DFT results

bare Ru(0001) versus methylated amorphous SiO2 (a model of SiOCH), with 2.8 Si-CH3 and 1.4 OH per nm², initial uptake of RuO4 after the inhibitor bis(dimethylamino)dimethylsilane (100 Pa; a layer with a one-molecule gap in each cell wherever it stays, which leaves SiOCH with none), 10 Pa precursor partial pressure by transition-state theory on optB88-vdW//r²SCAN+rVV10 (no better than guessing on published processes) (remark: r2SCAN+rVV10 missed its lab check on sticking probabilities; first steps on ideal surfaces, not a film's selectivity; one patch of a glass that a learned potential made; the slab may have a lower form; this approach missed its lab check on selectivity; uptake on Ru(0001) may be too high; uptake on SiOCH may be too low) → log10 of the relative uptake rate on Ru(0001) versus SiOCH at 150 °C 12.0, log10 of the relative uptake rate on Ru(0001) versus SiOCH at 250 °C 10.5, log10 of the relative uptake rate on Ru(0001) versus SiOCH at 350 °C 9.5
In-Ga-O in the amorphous phase (In:Ga at. ratio 3:1), In atom (bonded to 5 O at 2.08 to 2.24 Å), defect-free, melt-quenched sample 3 by r²SCAN with semicore states (remark: such values missed their lab check, which had only other elements; a learned potential made the glass) → ¹¹⁵In nuclear quadrupole coupling constant (C_Q) -211 MHz